compound  case  method  magnetic moment [Bohr magnetons per atom]
infinite-layer LaNiO2  (001) in-plane biaxial strain of -2.4%  GGA-PBEsol  0.02